Calculated properties

crystal, system, functional, remark, result
polar o-phase (Pca21) Hf₀.₅Zr₀.₅O₂ (001) film with 4 layers of metal ions and vacuum on both sides, "P ∥ c, alternating Hf/Zr planes, 2 H₂O(ads)/26 Å² on each face", r2SCAN+rVV10, not checked against measurements; includes the effect of the field from its faces' net charge; it may have no barrier to the lower form; only metastable, "slab energy in excess of the bulk crystal and free H₂O at 0 K, divided by the total area of both surfaces 0.034 J m-2; excess energy over the bulk monoclinic (P21/c) polymorph and free H₂O molecules at 0 K 53.4 meV per cation; excess energy over the most stable geometry identified for the same slab 73 meV per cation"
polar o-phase (Pca21) HfO₂ (111) film with 8 layers of metal ions and vacuum on both sides, "polar axis ∥ c, surface O-to-F exchange (2 F per O) at a coverage of 4 exchanged O per 45 Å² on each face", PBEsol on r2SCAN+rVV10 geometries, not checked against measurements; includes the effect of the field from its faces' net charge, "slab excess energy over the bulk crystal and isolated HF and H₂O at 0 K, divided by the combined area of both faces -0.764 J m-2; total energy referenced to the monoclinic (P21/c) bulk crystal and isolated HF and H₂O at T = 0 K -73.8 meV per cation"